{"compound": "the gas-phase reaction CoI2 + H2 → CoHI + HI", "method": "CCSD(T)//PBE0-D3(BJ)", "remark": "not checked against measurements; spin-orbit coupling is treated only roughly", "reaction enthalpy at 298 K [kJ/mol]": 165.5}
{"compound": "the gas-phase abstraction Ru(CH2CHCHCH2)(PhEt) + CH3 → Ru(cyclo[C(CHCH3)CHCHCHCHCH])(CH2CHCHCH2) + CH4", "system": "PhEt: ethylbenzene", "method": "r2SCAN-D4//ωB97X-D3(BJ)", "remark": "the same calculation in ωB97M-V missed its lab check on transition metals' reaction enthalpies", "reaction enthalpy at 298 K [kJ/mol]": -70.5}
{"compound": "gas-phase reaction ZnCl(NEtMe) → ZnHCl + MeN=CHMe", "method": "ωB97M(2)//PBE0-D3(BJ)", "remark": "not checked against measurements", "reaction enthalpy at 298 K [kJ/mol]": 80.2}
{"compound": "the gas-phase reaction Zr(NMe2)4 + H2O → Zr(NMe2)3(OH) + HNMe2", "method": "ωB97M(2)//PBE0-D3(BJ)", "remark": "not checked against measurements", "reaction enthalpy at 298 K [kJ/mol]": -61.7}
{"compound": "bimolecular gas-phase insertion step SiCl₂ + TiBr₄ → Ti(SiBrCl₂)Br₃", "method": "PW6B95-D3(BJ)//ωB97X-D3(BJ)", "remark": "the same calculation in ωB97M-V missed its lab check on transition metals' reaction enthalpies", "reaction enthalpy at 298 K [kJ/mol]": -75.6}
{"compound": "gas-phase reaction Co(Me-amd)2 → Co + CH3NC(CH3)N(CH3)N(CH3)C(CH3)NCH3", "system": "Me-amd: N,N'-dimethylacetamidinate", "method": "RPBE//PBE0-D3(BJ)", "remark": "not checked against measurements; a ground state's spin is unsure", "reaction enthalpy at 298 K [kJ/mol]": 423.1}
{"compound": "the gas-phase reaction AsH2(NiPr2) → AsH + HNiPr2", "method": "ωB97M-V//PBE0-D3(BJ)", "remark": "not checked against measurements", "reaction enthalpy at 298 K [kJ/mol]": 108.7, "Gibbs energy of reaction at 298 K and 1 bar [kJ/mol]": 61, "Gibbs energy of reaction at 500 K and 1 bar [kJ/mol]": 28, "Gibbs energy of reaction at 700 K and 1 bar [kJ/mol]": -3}
{"compound": "the gas-phase abstraction AlH(CH3)2 + O → Al(CH3)2 + OH", "method": "PBE0-D3(BJ)//ωB97X-D3(BJ)", "reaction enthalpy at 298 K [kJ/mol]": -86.5}
{"compound": "gas-phase reaction Si(OMe)3(OEt) → Si(OH)(OMe)3 + C2H4", "method": "r2SCAN-D4//PBE0-D3(BJ)", "remark": "not checked against measurements", "reaction enthalpy at 298 K [kJ/mol]": 62.0}
{"compound": "gas-phase reaction Nb(NMe2)5 + H2 → NbH(NMe2)4 + HNMe2", "method": "CCSD(T)//PBE0-D3(BJ)", "remark": "not checked against measurements", "reaction enthalpy at 298 K [kJ/mol]": 61.6}
{"compound": "gas-phase reaction Ni(Me-amd)2 → Ni(CH3NC(CH3)NCH2) + HMe-amd", "system": "HMe-amd: N,N'-dimethylacetamidine, Me-amd: N,N'-dimethylacetamidinate", "method": "r2SCAN-D4//PBE0-D3(BJ)", "remark": "not checked against measurements; a ground state's spin is unsure", "reaction enthalpy at 298 K [kJ/mol]": 271.2}
{"compound": "gas-phase reaction EtCpH → cyclo[C(CH2)CH2CHCHCH] + CH3", "system": "EtCpH: 1-ethylcyclopentadiene", "method": "CCSD(T)//PBE0-D3(BJ)", "reaction enthalpy at 298 K [kJ/mol]": 290.7}
{"compound": "gas-phase reaction Li(OtBu) → Li(OH) + Me2C=CH2", "method": "ωB97M-V//PBE0-D3(BJ)", "remark": "not checked against measurements", "reaction enthalpy at 298 K [kJ/mol]": 64.6, "Gibbs energy of reaction at 298 K and 1 bar [kJ/mol]": 16, "Gibbs energy of reaction at 500 K and 1 bar [kJ/mol]": -18, "Gibbs energy of reaction at 700 K and 1 bar [kJ/mol]": -52}
{"compound": "gas-phase reaction Rh(MeCp)(chd) → Rh(cyclo[CH2CHCHCHCHCH]) + MeCpH", "system": "MeCpH: 1-methylcyclopentadiene, chd: 1,3-cyclohexadiene", "method": "ωB97M(2)//PBE0-D3(BJ)", "remark": "not checked against measurements; a ground state's spin is unsure", "reaction enthalpy at 298 K [kJ/mol]": 388.9}
{"compound": "the gas-phase reaction Mo(CO)5 + Si(OH)(NH2)3 → MoH(OSi(NH2)3)(CO)5", "system": "second reactant: a molecular model of a silanol on nitride; surface modeled: silicon nitride", "method": "PW6B95-D3(BJ)//ωB97X-D3(BJ)", "remark": "not checked against measurements; the pair has a much lower bound form, so the molecule may stay on the site instead; the product's new H bridges the metal and a ligand's carbon", "reaction enthalpy at 298 K [kJ/mol]": 35.4}
{"compound": "gas-phase oxidative addition Pt(CH3)2(cod) + HCl → PtH(CH3)2(cod)Cl", "system": "cod: 1,5-cyclooctadiene", "method": "PW6B95-D3(BJ)//ωB97X-D3(BJ)", "remark": "the same calculation in ωB97M-V missed its lab check on transition metals' reaction enthalpies; a species has a lower, rearranged form; the path may end in a higher isomer of the product", "reaction enthalpy at 298 K [kJ/mol]": -7.4}